Calculated properties

| Crystal | Space group | Case | Functional | Electron work function [eV] |
|---|---|---|---|---|
| Mg6Ni | P-1 | (01-3) surface, no spin | r2SCAN | 3.9 |
| Hf2Ni | No. 140 | (2 1 1) slab, nonmagnetic calculation | r2SCAN | 4.1 |
| TmMnSi | Pnma | (101) surface | r2SCAN | 3.2 |
| Y3GeSe2 | No. 71 | (0 1 0) slab | r2SCAN | 2.9 |
| Ti3NiO | Cmcm | (010) surface, no spin | r2SCAN | 3.8 |
| Co3In2Sn2 | No. 71 | (1 0 0) slab | r2SCAN | 4.5 |
| Zr5Sb4 | No. 193 | (11-22) slab | r2SCAN | 4.0 |
| Ta4NiGa | No. 124 | (0 0 1) slab, nonmagnetic calculation | r2SCAN | 4.5 |
| Rh3Ge | No. 140 | (1 1 2) slab | r2SCAN | 4.8 |
| cubic SrVO3 | Pm-3m | (110) surface | r2SCAN | 4.1 |
| Mo3Ir | Pm-3n | (110) surface | LDA | 4.6 |
| Zr3AlO | No. 63 | (0 1 0) slab | r2SCAN | 3.4 |
| TiVW2 | Fm-3m | (110) surface | r2SCAN | 4.8 |
| ThCr2Si2-type ScCo2Si2 | - | (1 0 3) slab, nonmagnetic calculation | r2SCAN | 4.5 |
| Nb3N2 | No. 167 | (01-12) slab | r2SCAN | 3.3 |
| Ti3IrO | No. 63 | (1 3 0) slab | r2SCAN | 4.0 |